(110)-oriented zinc-blende GaN surface in F-43m, No. 216, 8.0 Å slab
functional: PET-OMAD-S (machine-learned potential)
surface energy: 1.89 J/m²